Calculated properties

monoclinic HfO2, complex of S at the O position and Ca at the Hf position (S_O–Ca_Hf), charge +4, at a 3-fold site of O, C1 symmetry, local vibrational mode: the 3rd highest of 3 by PBEsol at r2SCAN's lattice (remark: its lab check passed, but had no case like this; the structure may be metastable in r2SCAN; may lie within the host's longitudinal optical band) → harmonic frequency ω 802 cm^-1
bond-breaking step N2O* → NO* + nitrogen adatom on molybdenum (110) with a preadsorbed CO density of 10.7 nm⁻², A = 1.12 nm² by harmonic transition-state theory on r2SCAN+rVV10//rev-vdW-DF2 (remark: the same calculation in rev-vdW-DF2 missed its lab check on clean surfaces' barriers; the barrier may be too high, as the path starts above the reactants' lowest state) → log10 of the site-normalized backward rate constant in s⁻¹ at unit coverages, 300 °C -8.1
hydrogenated amorphous silicon, with 10% H (modelled as H12Si108), reaction Si-H + H2S → Si-SH + H2 of one molecule with one Si-H bond, at one 1.5 Å bond picked as typical, with the attacked Si bonded to 1 H and 3 Si, and the leaving H to 1 Si by PBE0-D3(BJ) on r2SCAN+rVV10 geometries (remark: a learned potential made the glass) → calculated electronic gap of the cell at k = 0 before the gas molecule enters 2.23 eV, calculated supercell band gap at Γ with the unreacted molecule nearby 2.15 eV, calculated E_g(Γ) at the transition state 2.21 eV, calculated band gap E_g of the simulation cell (Γ point, product) 2.22 eV
solid Pd(C11H21N2)(allyl) (C11H21N2 has SMILES CC(=CC(C)=NC(C)C)[N-]C(C)C), molecular crystal, space group P21/c, 4 formula units per primitive cell by rev-vdW-DF2 (remark: this method missed its lab check on differences between like compounds; this functional's sublimation energies depend on the pseudopotentials) → vibrationless sublimation energy Δ_subE at 0 K 121.2 kJ/mol, heat of sublimation at 298 K (approximated as static energy − 2RT) 116.2 kJ/mol, static sublimation energy without molecular relaxation 122.5 kJ/mol, single-molecule energy change on optimisation in vacuo from the solid-state geometry -1.3 kJ/mol
a-TiO2, reaction Ti-O + H2S → Ti-SH + H-O of one molecule with one Ti-O bond, one typical bond, r = 2.17 Å, θ(Ti–O–Ti) = 102°/112° to it, nearest neighbors of attacked Ti: 6 O, of leaving O: 3 Ti by PBE0-D3(BJ) on r2SCAN+rVV10 geometries (remark: a learned potential made the glass; the attacked bond doesn't fully break) → calculated E_g(Γ) at the transition state 4.20 eV, calculated band gap E_g of the simulation cell (Γ point, product) 4.00 eV
thermal ALD of Rh on Rh(111) from Rh(C2H4)2Cp, then chd, doses: 10 Pa for 2 s then 100 Pa for 10 s, with 5 s purges, chd: 1,3-cyclohexadiene by a mean-field microkinetic model on RPBE//rev-vdW-DF2 (worse than guessing on published processes) (remark: this model missed its lab check; the model has no sink for the precursor's carbon, so any that stays limits growth; no growth of Rh, with solid C favoured; that may be false, as this functional puts deposition too far uphill) → net per-cycle Rh growth at 400 °C 0.00 atoms/nm²
(101) face of α-cristobalite (SiO2) bearing 4.9 single silanols (≡Si–OH) per square nanometre, reaction O-SiH(NMe2)(OH)* + H2O → O-SiH(OH)2* + HNMe2 (co-reactant's ligand exchange; following O-H* + SiH(NMe2)3 → O-SiH(NMe2)2* + HNMe2 and then O-SiH(NMe2)2* + H2O → O-SiH(NMe2)(OH)* + HNMe2; the grafted Si is bonded to one O of the surface), simulation cell of area 1.63 nm² by HSE06-D3(BJ)//r2SCAN+rVV10 with a ωB97M-V cluster correction (remark: not checked against measurements) → ΔE_ads of the pre-reaction complex (negative when bound) -0.85 eV, net energy change from isolated reactants to isolated products 0.00 eV
decomposition of SiH2Cl2* to SiHCl2* + H* over silicon-terminated TaSi2(10-12) with preadsorbed chlorine (9.2 atoms/nm²), A = 1.53 nm² by r2SCAN+rVV10//rev-vdW-DF2 (remark: the same calculation in rev-vdW-DF2 missed its lab check on clean surfaces' barriers; the layer has a lower arrangement that the search missed; the barrier may be too high, as the path starts above the reactants' lowest state; the surface itself rearranges; counts from the reactant's rearranged layer; the top may be too high, as its layer is in a higher form than the reactant's; may include a further rebuilding of the surface; the layer is metastable) → transition-state energy referenced to the vapour-phase reactant 2.15 eV
AlN(0001) slab with F at three per four uppermost Al atoms, after 1.0 N per nm² were each swapped for 3 F, removal of one surface atom as AlF3(g), cell area 1.00 nm² by HSE06//r2SCAN+rVV10 (remark: not checked against measurements; a rebuilt layer, which a real surface needn't reach; an upper bound; the polar slab has an unscreened field) → energy cost of removal at the easiest site found, with any ligands abstracted from the surface 4.40 eV
Ga vacancy (V_Ga) near the heterojunction of pseudomorphic Al0.25Ga0.75N with GaN(0001), GaN (0001) Ga-face against Al0.25Ga0.75N, interface 1, 1.0 Å into GaN, site bonded to 4 N by HSE06 (remark: one site in one model; the defect moves or rebonds away from this site; this method missed its lab check) → E_t − E_v (+3/0), GaN 0.83 eV, E_c − E(+3/0), GaN 2.38 eV, E_t − E_v (+3/0), Al0.25Ga0.75N 1.06 eV, E_c − E(+3/0), Al0.25Ga0.75N 2.66 eV
corundum (Al2O3), complex of Zn at the Al position and Y at the Al position (Zn_Al–Y_Al), charge +2, spin 3/2, about C1 symmetry, nucleus: Y with 8 O at 2.07 to 3.02 Å, part of the defect, 3.04 Å from the atom with the most spin by DD-PBE0 on HSE06 geometries (remark: the ground state is unsure; the isotropic part lacks core polarization) → ⁸⁹Y isotropic hyperfine coupling constant -4.83 MHz, Y-89 axial HFCC b (A∥ = a_iso + 2b) -0.84 MHz
rutile GeO2 (P42/mnm), Mo on Ge's site, charge 0, spin 1, about D2h symmetry by r2SCAN on HSE06 geometries → total net spin on germanium atoms 0.08 electrons, total net spin on molybdenum atoms 1.54 electrons, total net spin on oxygen atoms 0.38 electrons